First-principles data

TaNbAsP (P3m1), (11-20) surface, 6.7 Å film
functional: DFT-PBE
work function: 4.39 eV

rhombohedral Ga5P2As3 (R3m, No. 160), Si_As defect (site 2 of 3), substitution level 1/12
functional: DFT-PBEsol
lattice constant a: 3.929 Å
lattice constant c: 48.36 Å
mean distance from the doped site to its 4 nearest neighbours: 2.375 Å
change in volume per atom: -0.224 %

zircon-type ScPO4, (110) surface plane, 4.7-Å-thick slab
functional: DFT (r2SCAN)
remark: doubtful: it includes the strain energy of another functional's geometry
surface energy: 1.00 J/m2

AuSe, (010) slab, thickness ≈ 8 Å, Cu substituted for the outermost Au
functional: DFT-PBEsol
work function: 4.73 eV

cubic SnPtS (P213, No. 198), (001) surface plane, 12.2-Å-thick slab
functional: DFT-PBE
ionization energy: 4.60 eV

CaMnSi (P4/nmm), (100) surface, 7.8 Å film
functional: DFT-PBEsol
surface energy: 1.30 J/m2

rhombohedral LaRbS2 (R-3m, No. 166), P_S defect, substitution level 1/14
functional: DFT (r2SCAN)
remark: doubtful
largest spin moment on one atom: 0.547 μB

monoclinic Mo3WS5Se3 (Pm, No. 6)
functional: r2SCAN+rVV10
volume: 19.1 Å³/atom

monoclinic SnZrTe4 (P2/m, No. 10), 2D sheet, 1L nanosheet
functional: DFT-PBE
remark: doubtful: it includes the strain energy of another functional's geometry
energy of formation: -0.45 eV/atom

monoclinic In3AlP2AsSb (Pm, No. 6), Zn_In defect (next to 1 As, 1 P and 2 Sb), dopant: Zn, 16.7%
functional: WC
computed gap between filled and empty levels: 0.000 eV

orthorhombic NiTiS2 (Imm2, No. 44), (010) surface plane, 5.6-Å-thick slab
functional: DFT (LDA)
density of states within about 0.2 eV of the Fermi level: 1.099 states/eV per atom

rhombohedral NaCsCl2 (R-3m, No. 166), (11-20) surface plane, 6.7-Å-thick slab
functional: SCAN
ionization energy: 5.77 eV

orthorhombic WGeSi (Cmcm, No. 63), (010) surface plane, 12.1-Å-thick slab
functional: DFT (r2SCAN)
density of states within about 0.2 eV of the Fermi level: 0.408 states/eV per atom

InGaSbBi (R3m), (11-20) surface, 6.8 Å film
functional: DFT-PBEsol
work function: 4.43 eV

rhombohedral BiSnSbTe4 (R3m, No. 160)
functional: rev-vdW-DF2
lattice constant a: 4.406 Å
lattice constant c: 41.66 Å
density: 6.828 g/cm³
mean distance to the nearest neighbour: 3.104 Å
mean spacing of the layers: 13.89 Å

monoclinic NbTaP2 (Pc, No. 7), neutral V_Ta defect, supercell size: 32 atoms, reference: pure elements
functional: PET-OMAD-S+D3(BJ) (machine-learned potential)
defect formation energy: 4.25 eV

rhombohedral ZnCl2 (R-3m, No. 166), 2D sheet, 1L nanosheet
functional: HSE06@PBE
computed band gap: 6.06 eV

Th2S3-type Ti2O3 (Pnma), (001) surface, 16.4 Å film
functional: DFT-PBE
work function: 3.41 eV
measured: Ti2O3 (R-3c): work function 3.9 eV (single crystal, (10-12) face, UHV cleaved)

trigonal SnSi2Ge3 (P3m1, No. 156), Bi_Sn defect, substitution level 1/4
functional: PET-OMat-S (machine-learned potential)
substitution energy: 0.77 eV

trigonal AlIn2P3 (P-3m1, No. 164), (10-10) surface plane, 6.6-Å-thick slab
functional: DFT-PBE
surface energy: 0.36 J/m2

trigonal NbSeTe (P-3m1, No. 164), 2D sheet, 1L nanosheet
functional: rev-vdW-DF2
remark: doubtful
work function: 5.46 eV

Mg2CdZnO4 (R-3m)
functional: DFT-PBEsol
remark: doubtful
hole mass (harmonic mean over directions): 1.074 m_e

orthorhombic GaInN2 (Pmc21, No. 26), (010) surface plane, 17.7-Å-thick slab
functional: PBEsol+D3(BJ)
electron affinity: 4.79 eV

B1 RbCl, (001) surface plane, 9.8-Å-thick slab
functional: DFT-PBEsol
surface energy: 0.12 J/m2